Simulation summary

wz-AlN:Ca,Ti with 8.33% Ca and 8.33% Ti as percentages of all cation sites (ε = 0% (biaxial), (0001) film, Al40Ca4Ti4N48 SQS supercell, collective wurtzite-to-wurtzite inversion via the layered-hexagonal geometry) was studied in r²SCAN+rVV10, where its mean travel of the anions relative to the cations equals 1.154 Å and its effective charge of an anion over its travel equals -3.01 e.